First-principles data

We ran scalar-relativistic r²SCAN on the Ni + Pd system (two neutral atoms in free space) (putative electronic ground state) and found that its energy of the second-lowest electron configuration found relative to the lowest at r = 1.5 Å is 0.17 eV, its energy of the second-lowest electron configuration found relative to the lowest at r = 1.6 Å is 0.29 eV, its energy of the second-lowest electron configuration found relative to the lowest at r = 1.8 Å is 0.12 eV and its energy of the second-lowest electron configuration found relative to the lowest at r = 2 Å is 0.08 eV.
When a single F adatom on Ni(111) is calculated with RPBE, the adatom–Ni bond length (shortest) at the most stable site is 2.08 angstrom, the height above the topmost atom of the clean surface at the most stable adsorption site is 1.49 angstrom, the Bader charge in the ground-state adsorption site is -0.67 e, the unsigned Hirshfeld spin moment of the adatom in its ground-state adsorption site is 0.08 Bohr magnetons and the E(hcp) − E(fcc) is 0.096 eV.
When wurtzite GaN with Li on 4.17% of the cation sites and Hf on 8.33% of the cation sites (stress-free, one quasi-random Ga42Hf4Li2N48 cell) is calculated with r²SCAN+rVV10, the average Bader charge of Ga is 1.66 e, the average Bader charge of Hf is 2.34 e, the average Bader charge of Li is 0.88 e and the average Bader charge of N is -1.68 e.
We ran ωB97M-V//PBE0-D3(BJ) in PySCF on the gas-phase reaction MoHCp(CO)3 → MoH(CO)3 + Cp (remark: not checked against measurements) and found that its ΔH_rxn at 298 K is 499.0 kJ/mol.
When O_i migration in cubic platinum (Pt) [Fm-3m, No. 225] is calculated with RPBE on rescaled r²SCAN geometries (remark: the same calculation in r2SCAN missed its lab check on diffusivities; run without spin, though r2SCAN would give the crystal moments), the activation barrier for 3D migration neglecting zero-point vibrational energy is 1.45 eV and the migration energy Em for three-dimensional diffusion including r2SCAN ZPE is 1.42 eV.
When the point defect Zn_Si in α-quartz silica [P3_221, No. 154] is calculated with DD-RSH-CAM, the ZPL position for electron capture by a center of charge -1 is 5.46 eV, the dFC (electron capture, initial charge state -1) is 1.67 eV, the mean phonon energy of the q → q − 1 electron-capture transition with q = -1 is 92 meV, the lower bound on the Huang–Rhys factor S for electron capture in charge state -1 is 18.2, the classical electron capture barrier for charge state -1 is 2.15 eV and the PL band maximum ħω_max for radiative capture of a CBM electron in charge state -1 is 3.79 eV.
We ran rev-vdW-DF2 on adsorbed Si2Cl6 on the Ni-terminated (100) surface of δ-Ni2Si (axis convention b < a < c) (remark: this method missed its lab check) and found that its Ead (negative = bound) is -1.10 eV and its ΔE_form with HCl, SiH4 and H2 gases as the energy reference is -5.85 eV.
When an O atom (bonded to 3 In and 1 Zn; 3.20 Å from the defect) at interstitial H (charge -1; as a hydroxyl; nearest metals In at 2.6 Å, Zn at 2.6 Å, In at 2.7 Å, In at 2.8 Å and Zn at 2.9 Å) in amorphous In-Ga-Zn oxide (In:Ga:Zn = 10:1:1) is calculated with r2SCAN (remark: not checked against measurements; a learned potential made the glass; it may ionize in a larger cell; metals trap two of the electrons, and in HSE06 such forms are almost never as stable as charge +1; without the cell's charged background, about 0.2 eV higher per unit of positive charge; with the core hole its sign may differ), the O 1s XPS binding energy shift (initial-state approximation) referenced to the mean of all O sites in the defect-free film is 0.32 eV and the initial-state ΔBE(O 1s) vs. the same atom without the defect is -0.06 eV.
When the reaction O-H* + Ru(dmpd)2 → O-Ru(dmpd)* + Hdmpd (Ru(dmpd)2 = bis(2,4-dimethylpentadienyl)ruthenium) on β-Si3N4(0001) with surface group densities of 6.0 nm⁻² (OH) and 6.0 nm⁻² (NH) (cell footprint 1.50 nm²) is calculated with r²SCAN+rVV10 (remark: the slab has a lower form), the d(Ru–O) of the new bond in the product is 1.95 angstrom.
When the etch step (*Si)2(*SiH)SiF + HF(g) → (*Si)2SiF2 + *SiH2 (HF breaking the Si-Si dimer bond; biaxially strained by +2%) on H/Si(100)-(2×1) with H-Si-Si-H dimers (computational cell spanning 1.23 nm² in the surface plane) is calculated with transition-state theory on r²SCAN+rVV10 (remark: this method missed its lab check on barriers), the log₁₀[r(1 Torr, 25 °C)/s⁻¹] for reaction from the gas phase (r per free site) is -14.1, the log₁₀[r(1 Torr, 250 °C)/s⁻¹] for reaction from the gas phase (r per free site) is -6.7, the log₁₀[r(1 Torr, 600 °C)/s⁻¹] for reaction from the gas phase (r per free site) is -2.6, the log10(k/s⁻¹) for barrier crossing from the adsorbed state at 25 °C is -10.7, the log10(k/s⁻¹) for barrier crossing from the adsorbed state at 250 °C is -0.8 and the log10(k/s⁻¹) for barrier crossing from the adsorbed state at 600 °C is 4.5.
We ran r2SCAN on the C_Al–N_O complex in alpha-alumina (charge -2, C1 symmetry, local vibrational mode: the only one, mainly a stretch of C-N) and found that its fraction of the mode's kinetic energy localized on the defect's N atom is 0.50, its fraction of the mode's kinetic energy localized on the defect's C atom is 0.49 and its inclination to the c axis of the motion of the nitrogen atom in the defect is 63 degrees.
We ran LDA on the 8-formula-unit BaTiO3 perovskite supercell with 5 Hf substituted for Ti (one quasi-random cell, stress-free, space group Pm, pseudocubic axes a ≤ b ≤ c, single domain at 0 K and fixed strain) (remark: the same calculation in r2SCAN+rVV10 missed its lab check; the cell is polar, so this may be a frozen ferroelectric's response) and found that its lowest principal static dielectric constant is 46.8, its middle eigenvalue of ε_static is 50.9 and its static dielectric constant κ along the highest-permittivity principal axis is 67.0.
We ran transition-state theory on rev-vdW-DF2//r²SCAN+rVV10 on the reaction [C2H5S]* + Hf(NMe2)4 → NMe2* + [C2H5S]Hf(NMe2)3 (Hf(NMe2)4 = tetrakis(dimethylamido)hafnium) at a full inhibitor layer of diethyl sulfide (bound by Et2S → C2H5S* + C2H5*; 2.7 per nm²), less one molecule per cell, on clean W(110) (lateral cell area 1.48 nm², under 10 Pa of gas) (remark: not checked against measurements; from a constrained structure, not a true saddle; the products lie above the transition state; with estimated vibrations) and found that its log10(k/s⁻¹) from the adsorbed state at 250 °C is -3.8.
When the CH2CH2CH2CH2CH2CH ring adsorbed on Mo(110) is calculated with RPBE//rev-vdW-DF2 (remark: the same calculation in rev-vdW-DF2 missed its lab check), the ΔEf [CH4(g)/H2(g) reference] is 5.52 eV.
We ran r2SCAN on hexagonal ruthenium (Ru) [P6_3/mmc, No. 194] (under negative hydrostatic pressure) (remark: not checked against measurements; in r2SCAN an instability sets in before the peak) and found that its σ_ideal in hydrostatic tension (true stress, first peak) is 49.4 GPa, its mean linear engineering strain corresponding to the ideal strength is 14 % and its ideal-strength-to-triaxial-modulus ratio σid/(3B) is 0.049.
When thermal atomic layer deposition of TiSi2 on the Si-terminated (021) surface of C49-phase TiSi2 (lattice parameters a < c < b) using TiBr4 followed by Si3H8 (doses: 10 Pa for 2 s then 100 Pa for 10 s, with 5 s purges) is calculated with a mean-field microkinetic model on RPBE//rev-vdW-DF2 (worse than guessing on published processes) (remark: this model missed its lab check; some by-products' volatility is assumed; no growth of TiSi2; that may be false, as this functional puts deposition too far uphill), the net Si deposition per ALD cycle at 100 °C is 0.00 atoms/nm², the net Ti deposition per ALD cycle at 100 °C is 0.00 atoms/nm², the net Si deposition per ALD cycle at 200 °C is 0.00 atoms/nm², the net Ti deposition per ALD cycle at 200 °C is 0.00 atoms/nm², the net Si deposition per ALD cycle at 300 °C is 0.00 atoms/nm² and the net Ti deposition per ALD cycle at 300 °C is 0.00 atoms/nm².
When SnO2 (P42/mnm) doped on the Sn site at an atomic ratio Pb/(Pb+Sn) of 4.17% (1.1×10²¹ cm⁻³) (periodic dopants in charge state q = 0, undoped lattice parameters from r2SCAN, w/o SOC) is calculated with TASK on r²SCAN geometries (remark: the same calculation in HSE06 missed its lab check), the theoretical bandgap shift upon doping, measured between the host-like band edges is -0.186 eV.
When gaseous AlH(tBu) (name: (tert-butyl)hydridoaluminium) is calculated with ωB97X-D3(BJ), the Hirshfeld charge on Al is 0.32 e, the charge from Hirshfeld population analysis on the lone H bound to the central Al is -0.17 e, the sum of Hirshfeld atomic charges over the CMe₃ group is -0.15 e, the spin population (Hirshfeld) of the aluminum atom is 0.77, the Hirshfeld ρs of the terminal H at the central Al is 0.08 and the Hirshfeld spin population on the tert-butyl ligand is 0.14.
When the sublimation 1/2 Al2(C7H10F6NO2)2(Me)4(s) → AlC9F6H16NO2(g) (C7H10F6NO2 has SMILES COCCNCC([O-])(C(F)(F)F)C(F)(F)F) (molecular crystal, space group P21/c, 2 formula units per primitive cell, hypothetical packing copied from the In analogue) is calculated with PBE0-D4//rev-vdW-DF2 (remark: the same calculation in rev-vdW-DF2 missed its lab check on differences between like compounds), the sublimation energy at 0 K without ZPE is 89.2 kJ/mol and the heat of sublimation at 298 K is 82.3 kJ/mol.
We ran r²SCAN+rVV10 on the reaction Si-CH3 + H2O → Si-OH + CH4 of one molecule with one Si-CH3 bond in hydrogenated amorphous silicon carbonitride (SiCN:H) with 39% H (modelled as Si36N22C28H54) (at one 1.85 Å bond picked for a low product, with the attacked Si bonded to 2 N and 2 C, and the leaving C to 3 H and 1 Si at angles of 108°, 110° and 114° to the bond, with the molecule beside it, before it reacts) (remark: the glass is a bond-switching model) and found that its interatomic distance from the attacked Si center to the leaving-group C is 1.85 angstrom, its r(Si_attacked–O_molecule) is 5.48 angstrom, its d(O_molecule–H_transferred) is 0.97 angstrom and its distance of the transferred hydrogen atom from the leaving carbon atom is 4.45 angstrom.
When vacancy-assisted Ru migration in hexagonal niobium diboride (NbB2) [P6/mmm, No. 191] (Nb-site substitutional–vacancy pair, vacancy also on the Nb site) is calculated with optB86b-vdW on r²SCAN geometries (remark: not checked against measurements), the solute–vacancy binding enthalpy at 0 K (positive when the pair is bound) is -0.02 eV.
When SiH2Cl2* → SiHCl2* + H* on Cu(111) is calculated with rev-vdW-DF2, the Si-H bond length in the transition state (breaking bond) is 1.94 angstrom, the modulus of the imaginary harmonic frequency of the transition structure on a rigid slab is 527 cm^-1, the Bader charge on the adsorbate in the transition state (net) is -0.21 e and the ZPE correction to the forward barrier is -0.06 eV.
We ran LAK on r²SCAN geometries on an O atom (bonded to 1 In and 2 Ga; 3.55 Å from the defect) at interstitial H (charge -1; as H on metal; nearest metals Ga at 1.7 Å, In at 2.3 Å, Ga at 2.5 Å, In at 2.8 Å and In at 3.1 Å) in amorphous In-Ga-O with In:Ga = 1:5 (remark: such values missed their lab check; a learned potential made the glass; usually not the lowest form at this charge) and found that its ¹⁷O quadrupole coupling constant (C_Q) is 4.74 MHz.
We ran r2SCAN on O at a vacancy trap on the Al sublattice of cubic platinum dialuminide (PtAl2) [Fm-3m, No. 225] (3-fold Al-coordinated O, one Pt transferred from the Pt to the Al sublattice, relative to the defect-free host, O supplied by H2O with H2 as by-product, Al at its elemental chemical potential) (remark: not checked against measurements) and found that its heat of solution without zero-point correction is 2.27 eV and its zero-point-corrected energy of solution ΔE_sol is 2.04 eV.
When a C atom (in C3H8HfN; bonded to 3 H and N) of the adsorbed product of the step O-H* + (O)2Hf(NEtMe)2* → (O)3Hf(NEtMe)* + HNEtMe (earlier: Hf(NEtMe)4 binds at O-H and loses NEtMe as HNEtMe, then the grafted group loses NEtMe as HNEtMe to another O-H) on (-111)-oriented monoclinic HfO2 after surface hydroxylation (2.3 × 10¹⁴ terminal and 2.3 × 10¹⁴ bridging OH groups/cm²) (adsorbed at an areal density of 0.76/nm²) is calculated with HSE06 ΔSCF on r²SCAN+rVV10 geometries (remark: its lab check passed, but had no case like this; the product may have lower forms), the C 1s binding energy (referenced to the vacuum level of the adsorbate-free surface, calibrated to one measured line) is 290.83 eV.
We ran scalar-relativistic ωB97M-V on the B + Tl system (two neutral atoms in free space) (collision: head-on, energy: CM frame, electronic state: lowest found) (remark: not checked against measurements) and found that its closest-approach distance at 300 eV is 0.649 angstrom, its closest-approach distance at 1000 eV is 0.4346 angstrom and its closest-approach distance at 3000 eV is 0.2837 angstrom.
When interstitial O in amorphous In-Ga-Zn oxide (In:Ga:Zn = 4:1:1) (at a site where it rests at charge 0 as a peroxide ion, with O bonded to In at 2.15 Å, In at 2.37 Å, and O bonded to In at 2.15 Å, In at 2.28 Å, In at 2.38 Å) is calculated with HSE06 (relaxed in HSE06) (remark: a learned potential made the glass; not checked against measurements, and a related check on crystals missed; the RPA puts such levels lower in energy; one site in one model), the (0/2−) level's depth below the conduction band minimum is 0.46 eV.
We ran HSE06 on a Ga vacancy with added H near the interface of amorphous SiO2 on amorphous InGaZnO4 (model 2) (2.4 Å deep in a-InGaZnO4, measured from interface 1) (remark: one site in one model; the defect moves or rebonds away from this site; includes a wider rearrangement of the stack; not checked against measurements) and found that its detachment energy of hydrogen as a free atom, with the charge state staying at 0 is 4.42 eV and its binding energy of H relative to a free H atom (positive if bound), Fermi level at the CBM of amorphous InGaZnO4 is 3.58 eV.
We ran r²SCAN-D4//ωB97X-D3(BJ) on gaseous Co(C2Me2)(CO)(NO) (name: (2-butyne)(carbonyl)(nitrosyl)cobalt) (remark: not checked against measurements; the double hybrid and the other functionals disagree) and found that its vertical EA is 0.58 eV and its adiabatic electron affinity is 0.69 eV.
When an In atom (neighbours O at 2.09, 2.11, 2.15, 2.17 and 2.18 Å; nearest metal Zn at 2.99 Å) in amorphous In-Ga-Zn-O (In:Ga:Zn = 2:1:2) (melt-quench model no. 3, without defects) is calculated with r2SCAN (remark: not checked against measurements; a learned potential made the glass), the In 1s XPS binding energy shift (initial-state approximation) referenced to the mean of all In sites in the defect-free film is 0.07 eV.
When an O atom (bonded to 3 In; to 2 In and 1 Zn without the defect; 2.23 Å from the defect) at an O vacancy holding one H (charge +1; as H on metal; the missing O was bonded to 3 In; nearest metals In at 2.0 Å, In at 2.1 Å, In at 2.3 Å, Zn at 3.1 Å and In at 3.1 Å) in amorphous InGaZnO4 (a-InGaZnO4) is calculated with r2SCAN (remark: not checked against measurements; a learned potential made the glass; without the cell's charged background, about 0.2 eV higher per unit of positive charge; with the core hole its sign may differ), the O 1s XPS binding energy shift (initial-state approximation) referenced to the mean of all O sites in the defect-free film is -0.68 eV and the initial-state ΔBE(O 1s) vs. the same atom without the defect is 0.26 eV.
When Cd-doped GaAs (F-43m, 8.1×10²⁰ cm⁻³, 3.7% of Ga sites substituted) (periodic dopants in charge state q = 0, undoped lattice parameters from r2SCAN, w/o SOC) is calculated with r2SCAN (remark: not checked against measurements), the L-valley energy relative to the conduction band minimum in the undoped host is 0.410 eV and the L-valley energy shift with respect to the CB edge due to doping is 0.015 eV.